DFT results

1. Fm-3m Ba2MgWO6(110) on F-43m BeTe(110): r2SCAN+rVV10 with HSE06 band edges valence band step from the substrate to the film -3.43 eV, conduction band step from the substrate to the film -1.52 eV
2. YS on a ZnO(101̄0) substrate: r²SCAN interfacial energy per unit area (γ_int) -2.76 J m-2
3. CaSe(100)/CdGeAs₂(100): r2SCAN+rVV10 work of separation 0.62 J m-2, minimum atom–atom distance between film and substrate 2.66 angstrom, interface dipole potential -0.76 eV
4. AuGa₂ on a BP(110) substrate: r2SCAN with HSE06 band edges (remark: this method failed a lab check: a barrier's change between two contacts on one III–V crystal; this method failed a lab check: a barrier's change between two nitrides or other such compounds on Si or Ge) Schottky barrier Φn 1.49 eV, Schottky barrier Φp 0.46 eV
5. LaScO₃–PbHf₀.₇₅Ti₀.₂₅O₃ heterointerface grown on KNbO₃(001): a dielectric-dependent hybrid with spin–orbit coupling valence band step from the second layer to the first layer -0.788 eV, calculated energy gap of the first layer 6.197 eV, calculated energy gap of the second layer 3.006 eV
6. a-Si₃N₄/Si(001), slab 3 of 3: r2SCAN+rVV10 (remark: an idealized interface; not checked against measurements) clamped-ion interfacial 1/C 6.9 m²/F, clamped-ion equivalent oxide thickness change ΔEOT 2.4 angstrom
7. AuSn(101̄1)/KPrTe₂(101̄4): r2SCAN+rVV10 (remark: this method failed a lab check: work of separation) work of separation 0.75 J m-2
8. InGaP (50% In)–Ge heterointerface grown on Ge(110): HSE06 with spin–orbit coupling (remark: this method failed a lab check: barrier for electrons) conduction band step from the first layer to the second layer -0.229 eV